Computed values

BaPd5Ga2 (100) [Immm] (9.9 Å thin film) was studied in r2SCAN, where its γ_surf equals 1.0 J m-2.

Ti3Ir2NiGa3 (10-10) [P-62m] (12.3 Å thin film) was studied in vdW-DF-cx (remark: doubtful: it includes the strain energy of another functional's geometry), where its γ_surf equals 2.8 J m-2.

Mg2Y3 (110) [P4/mmm] (10.4 Å thin film) was studied in PET-MAD-S 1.6 (machine-learned potential), where its γ_surf equals 1.0 J m-2.

Within PBEsol, ZnSb2 (001) [P43212] (10.5 Å thin film) is found to have a γ_surf of 0.3 J m-2.

The (100) surface of LaRh2P2 [P4/nmm] (8.3 Å film) was studied in HISS (remark: doubtful: it includes the strain energy of another functional's geometry), where its γ_surf equals 1.1 J m-2.

Pd2Au2Cu (110) [C2/m] (3.5 Å thin film) was studied in r2SCAN, where its γ_surf equals 1.5 J m-2.

InBNP (010) [Cm] (7.5 Å thin film) was studied in HSE06 (remark: doubtful: it includes the strain energy of another functional's geometry), where its γ_surf equals -0.3 J m-2.

Y4N2STe2 (110) [C2/m] (11.1 Å thin film) was studied in HSE06, where its γ_surf equals 0.7 J m-2.

Within PBEsol, the (100) surface of Cd2SnSiP4 [I-4] (8.6 Å film) is found to have a γ_surf of 0.8 J m-2.

Within HSE06, Mg2Sn2GeO8 (100) [C2/m] (15.0 Å thin film) is found to have a γ_surf of 0.8 J m-2.

Within revTPSS, RuAsSe (110) [P21/c] (8.2 Å thin film) (remark: doubtful: it includes the strain energy of another functional's geometry) is found to have a γ_surf of 1.4 J m-2.

Within HSE06, the (100) surface of FeCo5Ni12 [Cmmm] (10.4 Å film) (remark: doubtful: it includes the strain energy of another functional's geometry) is found to have a γ_surf of 1.8 J m-2.